DFT results

Crystal & Symmetry & Theory & Remark & Enthalpy of formation [eV per atom] & expt. \\
\hline
Ti3TaSi4 & No. 47 & optB88-vdW & doubtful: it includes the strain energy of another functional's geometry & -0.35 & - \\
ordered Sc0.5In0.25Al0.25N & No. 47 & PBEsol & - & -1.48 & - \\
cotunnite HfO2 & Pnma & r2SCAN & - & -3.81 & HfO2 (phase not stated): formation enthalpy = -271 kcal/mol (298 K) \\
FeSb2 & No. 58 & MACE-MPA-0 (machine-learned potential) & - & -0.04 & formation enthalpy = -15.1 kJ/mol (298 K) \\
baddeleyite-type TiO2 & P21/c & PBE & doubtful: it includes the strain energy of another functional's geometry & -2.98 & TiO2 (rutile, P42/mnm): formation enthalpy = -942 kJ/mol (298 K) \\
IrTiO4 & No. 119 & PBE & - & -1.74 & - \\
alpha-PbO2-type SnO2 & No. 60 & PBEsol & - & -1.72 & SnO2 (tetragonal, P42/mnm): formation enthalpy = -580.7 kJ/mol (298 K) \\
LaCa3 & No. 221 & PBE & - & 0.11 & - \\